First-principles data

According to r2SCAN ΔSCF on r2SCAN+rVV10 geometries, a C atom (in C9H21O3Ti; bonded to 3 H and C; one of 6 alike) of the adsorbed product of the step O-H* + Ti(OiPr)4 → O-Ti(OiPr)3* + iPrOH on hydroxylated anatase TiO2 (001) facet with 4.7 singly coordinated OH groups per nm² (coverage 0.78 × 10¹⁴ cm⁻²) (remark: not checked against measurements; the real surface's full reconstruction is left out; the product may have lower forms) has a core-level C 1s binding-energy shift (relative to C bonded to 3 H and C in gaseous Ti(OiPr)4) of -0.39 eV and an initial-state part of the C 1s shift (relative to C bonded to 3 H and C in gaseous Ti(OiPr)4) of 0.49 eV.
According to TASK on r2SCAN+rVV10 geometries, an orthorhombic (Pca2_1) Hf0.5Zr0.5O2(001) ferroelectric capacitor with O-terminated IrO2(100) electrodes at zero bias (8 cation planes thick, ordered alloy, rutile IrO2 strained to fit the film, abrupt single-domain model, polarization counted from cubic fluorite, with 1 O removed for each outermost cation at its top interface, polarized away from the top interface) (remark: not checked against measurements; an electrode reconstructed) has an out-of-plane electric field in the film (negative if it opposes the polarization) of -5.1 MV/cm.
At the binary-encounter-Bethe (BEB) theory on G0W0 levels//ωB97X-D3(BJ) level, gaseous SiCl2Br2 (name: dibromodichlorosilane) (remark: not checked against measurements) shows a total electron-impact ionization cross section at 12 eV of 0.249 Å², a total electron-impact ionization cross section at 15 eV of 2.56 Å², a total electron-impact ionization cross section at 20 eV of 7.08 Å², a total electron-impact ionization cross section at 30 eV of 12.8 Å², a total electron-impact ionization cross section at 50 eV of 16.9 Å² and a total electron-impact ionization cross section at 70 eV of 17.4 Å².
According to PBEsol, the band of the antisymmetric deformation of CH3 bonded to three Mo (the higher in wavenumber of 2 such; one mode per cell) at the reacting site before the step Me* → CH2* + H* (earlier: Me is adsorbed alone) on clean Mo(110) (cell area 1.1 nm²) (remark: not checked against measurements) has an infrared intensity (per cell, field normal to the surface) of 0.0 km/mol.
According to ωB97M-V//r2SCAN+rVV10, the ligand transfer O* + COF2 → O-COF* + F*, which hands F to a top Zr atom (originally bonded to 6 O) on clean m-ZrO2(-111) (1.33 nm² surface cell) (remark: not checked against measurements) has an adsorption energy before reaction (negative if bound) of -1.85 eV and a reaction energy (from the separated reactants to the product, at the best site found) of -3.12 eV.
At the DD-PBE0 on HSE06 geometries level, vanadium replacing silicon complexed with the carbon self-interstitial in 4H-SiC (4H polytype, charge +2, spin 1/2, on the quasi-cubic site of Si, about Cs symmetry, nucleus: Si with 4 C at 1.87 to 1.88 Å, 3.27 Å from the atom with the most spin, mean of 2 alike) shows a net spin on the atom (in its Voronoi cell) of 0.010 electrons.
At the r²SCAN level, dissolved Ag in TiSi2 in Cmcm (rich limits set by the pure elements or spontaneous vacancies, ignoring other compounds) (remark: this method missed its lab check; this route is in doubt) shows an equilibrium activation energy of diffusion by Ti vacancies, from its most stable site (Ti-rich) of 11.25 eV and an equilibrium activation energy of diffusion by Ti vacancies, from its most stable site (Si-rich) of 7.73 eV.
According to PBE0-D3(BJ)//ωB97X-D3(BJ), the gas-phase dissociation Ni(vtms)(CO)3 → Ni(vtms)(CO)2 + CO (vtms: vinyltrimethylsilane) (remark: not checked against measurements) has a bond dissociation energy at 0 K of 0.68 eV.
At the r²SCAN level, N on O's site near the interface of amorphous HfO2 on amorphous InGaZn4O7 (2.7 Å into the amorphous InGaZn4O7 from interface 1) (remark: one site in one model; the glass itself may hold the carrier; includes a wider rearrangement of the stack; an unsure charge correction; its depth differs with its charge; the same calculation in HSE06 missed its lab check) shows a transition level above valence band of amorphous InGaZn4O7 (+5/+4) of 0.86 eV, a transition level above valence band of amorphous InGaZn4O7 (+4/0) of 1.17 eV and a transition level above valence band of amorphous InGaZn4O7 (+4/-1) of 1.17 eV.
At the r²SCAN level, Ge-site Au impurity at the 30-degree Shockley partial dislocation in Ge in Fd-3m (Burgers vector 1/6⟨112⟩, line along ⟨110⟩, glide plane (111), core structure: glide set, with its core atoms paired along the line, one defect per 16.1 Å of line) shows a distance from Au to its nearest atom (in the bulk, charge -1) of 2.45 Å and a Löwdin charge of Au (in the bulk, charge -1) of 0.72 e.
At the RPBE on r2SCAN+rVV10 geometries level, a short-circuited capacitor of orthorhombic Pca2_1 Hf0.5Zr0.5O2(001) with NbN(001) electrodes (single-domain ordered-alloy slab with 8 cation planes, rock-salt-structured NbN strained to match it, abrupt contacts, P = 0 for cubic fluorite) (remark: the same calculation in HSE06 missed its lab check; the electrode is strained by up to 6.6%; the film became distorted at an interface) shows an electron barrier (interface that the polarization points away from) of 2.11 eV, an electron barrier (interface that the polarization points toward) of 1.00 eV and a hole barrier (interface that the polarization points away from) of 2.04 eV.
According to PBEsol, the band of the In-Cl stretch of Cl bonded to In (one mode per cell) at the reacting site after the step MoO2Cl2 → MoO2Cl* + Cl* on bare InP(110) (cell area 1.5 nm²) (remark: not checked against measurements; the product may have lower forms) has an infrared intensity (per cell, field normal to the surface) of 5.4 km/mol.
According to PBEsol on HSE06 geometries, nitrogen replacing oxygen complexed with interstitial sodium in quartz (SiO2) in P3_221 (charge +1, spin 1/2, about C1 symmetry, nucleus: Si with 3 O at 1.60 to 1.61 Å and 1 N at 1.73 Å, 1.73 Å from the atom with the most spin) (remark: the isotropic part lacks core polarization) has an isotropic ²⁹Si hyperfine coupling a of 32.4 MHz and an axial ²⁹Si hyperfine coupling b (A∥ = a + 2b) of -0.56 MHz.
At the HSE06 on r2SCAN geometries level, an O atom (bonded to 1 Ga and 3 Zn; 3.67 Å from the defect) at interstitial H (charge +1; as a hydroxyl; nearest metals Ga at 2.3 Å, Ga at 2.4 Å, Ga at 2.7 Å, Ga at 3.0 Å and Ga at 3.0 Å) in amorphous indium gallium zinc oxide with an atomic ratio of In:Ga:Zn = 1:4:1 (remark: such values missed their lab check; a learned potential made the glass; the sign means little, as η is near 1) shows a quadrupole coupling C_Q of ¹⁷O of -3.57 MHz.
At the rev-vdW-DF2 level, one adsorbed O atom on the bare (110) surface of NiAl (remark: the same calculation in r2SCAN+rVV10 missed its lab check on barriers) shows a hopping diffusion barrier in the easiest direction of 0.933 eV.
According to r2SCAN with half a core hole, an O atom (neighbours Ga at 1.94 Å (which has 5 O), Ga at 2.09 Å (6 O), In at 2.22 Å (5 O), In at 2.24 Å (6 O)) in amorphous indium-gallium oxide (1:1 In:Ga) (undefected host, quenched structure no. 5, broadening width 1 eV, energies corrected to reproduce the experimental peak in ZnO) (remark: not checked against measurements; a learned potential made the glass) has a peak cross-section of the O K-edge absorption (the only peak) of 1.29 Mb.
At the PBEsol level, BaTiO3 (perovskite, 8 f.u. cell, 4 Na in place of Ba, 4 Ta in place of Ti) (disorder modeled by one SQS, zero external stress, Cc space group, a ≤ b ≤ c in pseudocubic notation) (remark: not checked against measurements) shows a lattice constant a of 3.960 Å, a lattice constant b of 3.980 Å, a lattice constant c of 3.980 Å, a volume per formula unit of 62.71 Å³, a mean bond angle at the anions that join octahedra of 175.0 degrees and a largest deviation of a cell angle from 90° of 0.2 degrees.
At the harmonic transition-state theory on rev-vdW-DF2 level, Co(CO)3(NO)* → Co(CO)2(NO)* + CO* on Co(0001) (remark: this method missed its lab check on barriers; the barrier may be far too high, as the top wasn't joined to the reactant; it probably has a faster way to split; no saddle, as the path falls straight to the products) shows a log10 of the reaction probability per collision from the gas (300 °C) of 0.0.
At the ωB97X-D3(BJ) level, the reaction of SiF4 with SiH2Cl2 to form SiHCl2SiF3 and HF in the gas phase shows a Si-F distance (reacting bond in the first reactant) of 1.57 Å, a Si-F Mayer bond order (reacting bond in the first reactant) of 1.20, a Hirshfeld charge on the Si in the first reactant of 0.69 e, a H-Si distance (reacting bond in the second reactant) of 1.47 Å and a H-Si Mayer bond order (reacting bond in the second reactant) of 0.94.
At the HSE06-D3(BJ)//r2SCAN+rVV10 level, the reaction Zr* + 4 F* + 3 H2O(g) → Zr vacancy + ZrF(OH)3(g) + 3 HF(g) at a top Zr atom (originally bonded to 6 F; already out on the surface, 6.4 Å from its lattice site) on fluorinated m-ZrO2(-111) with 18.0 F/nm² (for a reconstructed variant of the surface, lateral cell area 1.33 nm²) (remark: r2SCAN+rVV10 missed its lab check on which materials etch; the surface has many rebuilt forms, and lower ones may exist; the surface is metastable, as it has a lower form) shows an overall reaction energy per atom removed of 4.05 eV.
According to optB88-vdW//rev-vdW-DF2, the splitting of surface-bound WOCl4 into adsorbed WCl4 and one oxygen adatom on the silicon-terminated (112) face of tetragonal WSi2 precovered with 7.2 hydrogen atoms per square nanometer (surface cell area 1.24 nm²) (remark: the same calculation in rev-vdW-DF2 missed its lab check on clean surfaces' barriers; the layer rearranges into a higher form than its reference, and a lower one may exist; the clean surface was searched harder than the layer; DFT didn't follow the whole path; it binds differently on the clean surface) has an energy of the transition state less that on the clean surface, both relative to the gas of 1.02 eV.
At the ωB97M-V/SMD//B3LYP-D4 level, the first transition state in the aqueous cleavage of the Ge-Ge bond of Ge(OGeH3)(GeH3)2-GeH3 (a cluster model of germanium under its native oxide) by HF (3 further explicit waters, etchant at 1 mol/L, direct path with no adduct; at this point: Ge-F forms, Ge-Ge breaks and H transfer) shows a Ge-Ge Wiberg bond order (bond to the leaving group) of 0.20, an intrinsic atomic orbital charge on the central Ge of 0.86 e, an intrinsic atomic orbital charge on the leaving Ge of -0.36 e and a Ge-F Wiberg bond order (forming bond) of 0.51.
At the HSE06 level, gallium replacing aluminum complexed with hafnium replacing aluminum in wurtzite AlN in P6_3mc (charge 0, spin 1/2, about C1 symmetry, nucleus: Ga with 4 N at 1.93 to 1.95 Å, part of the defect, 3.14 Å from the atom with the most spin) (remark: rough, as it's sensitive to the k-mesh; the isotropic part lacks core polarization) shows a principal ⁶⁹Ga hyperfine value (smallest in size) of -9.74 MHz, a principal ⁶⁹Ga hyperfine value (middle in size) of -10.8 MHz and a principal ⁶⁹Ga hyperfine value (largest in size) of -13.0 MHz.
At the PBEsol level, the band of the antisymmetric deformation of CH3 bonded to C (6 modes per cell) at the reacting site before the step O-H* + O-SiH2(NHtBu)* → (O)2SiH2* + tBuNH2 (earlier: SiH2(NHtBu)2 binds at O-H and loses NHtBu as tBuNH2) on OH-terminated amorphous InGaZnO4 (6.9 OH nm⁻²) (cell area 1.2 nm²) (remark: such values missed their lab check in r2SCAN+rVV10; one small patch, and a learned potential made the glass) shows a harmonic wavenumber (intensity-weighted mean) of 1424 cm-1.